GST-415 (Immm); r2SCAN+rVV10; plasma frequency 4.32 eV; rms Fermi velocity 6.80 ×10⁵ m/s; resistivity times mean free path 20.1 ×10⁻¹⁶ Ω m²; lowest plasma frequency 4.21 eV; highest plasma frequency 4.47 eV; resistivity times mean free path along best axis 18.9 ×10⁻¹⁶ Ω m²
ordered HfTe₀.₅Se₁.₅ (P3̄m1); r2SCAN+rVV10; bulk modulus 32 GPa
Th₃Ga₂ (P4/mbm); r²SCAN; nearest neighbours (Ga–Ga) 2.62 Å; nearest neighbours (Th–Ga) 3.16 Å
CrFeSi (Cmmm); r²SCAN; net moment 0.00 μB per atom